With optB88-vdW, we obtain for a Vac_As^{0} center in trigonal arsenic (As) (P-3m1, no. 164) (vs. pure elements, 36 atoms/cell) (remark: doubtful: it includes the strain energy of another functional's geometry) an energy of formation of 1.48 eV.
Calculations on the (100) face of tetragonal AgAsNa2S4 (I-4, no. 82) (film thickness 10.5 Å) with r2SCAN+rVV10 (remark: doubtful: it includes the strain energy of another functional's geometry) yield a surface energy σ of 0.31 J/m2.
Calculations on monoclinic Ba2Ga2O5 (C2/m, no. 12) with DFT-PBEsol yield an electron effective mass m* of 0.34 m_0.
With PET-OMat-S (machine-learned potential), we obtain for a Ga_Sc^{0} center in cubic CuGaHfSc (F-43m, no. 216) (vs. pure elements, 32 atoms/cell) an energy of formation of 0.77 eV.
With DFT (LDA), we obtain for a Bi_Se center (next to 1 Ba, 3 Sn and 2 Sr) in monoclinic BaSe4Sn2Sr (P2/m, no. 10) (site fraction 1/16) a calculated largest gap near E_F of 0.657 eV and a calculated energy gap between occupied and unoccupied states of 0.000 eV.
Calculations on a Hf_In center in tetragonal indium monobismuthide (InBi) (P4/nmm, no. 129) (site fraction 1/16) with DFT-r2SCAN yield a N(E) within ~0.4 eV of E_F of 0.271 states/eV per atom.
With PET-OMat-S (machine-learned potential), we obtain for Mg4Au3In (R-3m) an incompressibility of 68 GPa.
With DFT-r2SCAN, we obtain for a neutral Zn vacancy (site 2 of 2) in Hf5CuZn4 (P4/mmm) (40-atom cell) a N(E) within ~0.4 eV of E_F of 0.676 states/eV per atom.